DFT results

Crystal; Symmetry; System; Method; Remark; Specific surface energy [J m-2]
PdNi₇Si₈(021̄) slab; P1̄; no spin; r2SCAN; -; 1.8
GaLaBaO₄(103) slab; P2₁2₁2₁; -; r2SCAN; -; 1.1
CdIn4Sb4S; R3m; (11-26) surface; r2SCAN+rVV10; -; 0.6
ZnBeSi₂As₄(102) slab; I4̄; -; r2SCAN; -; 0.9
EuH; Fm-3m; (211) surface; r2SCAN; -; 0.6
Al₂SrTe₂Se₂(011) slab; Cccm; -; r2SCAN+rVV10; -; 0.3
Ni₆LaGe₄(101̄1) slab; P6̄m2; no spin; r2SCAN; -; 1.4
SnPtSe(110) slab; P2₁3; -; r2SCAN; -; 1.1
HgMg₄(310) slab; I4/m; -; r2SCAN; -; 0.7
BiLaO₄(111̄) slab; P2₁/c; -; r2SCAN+rVV10; -; 1.0
AlZr₂Ge(101̄) slab; P2₁/m; -; r2SCAN; -; 1.8
cubic N2O4; Im-3; (111) surface; r2SCAN+rVV10; -; 0.1
LaBa₃S₄(121) slab; P2/c; -; r2SCAN+rVV10; -; 0.5
ScSbSe3; R3m; (11-20) surface; r2SCAN+rVV10; -; 0.7
In₆Ca₂BaO₁₂(112̄0) slab; P6̄; -; r2SCAN; may be polar; 1.8
HfGe₁₅Te₈Se₈(100) slab; P1; -; r2SCAN; -; 0.2
CsI₅(100) slab; Cmcm; -; r2SCAN+rVV10; -; 0.1
Mo₈Ga₁₅BO₄₈(010) slab; Fmm2; -; r2SCAN; perhaps lowered by a distortion; 0.7
YMgNi4; F-43m; (111) surface; r2SCAN; -; 1.8
antiperovskite SnPr₃N(310) slab; -; -; r2SCAN; -; 1.1
Zr₃Ba₂S₈(201) slab; C2/m; -; r2SCAN+rVV10; -; 0.6
Be₂BaN₂(001) slab; I4/mcm; -; r2SCAN; -; 0.8
NiSmP(101̄4) slab; P6₃/mmc; no spin; r2SCAN; -; 1.3
BaSn2O5; Pnma; (001) surface; r2SCAN; -; 0.8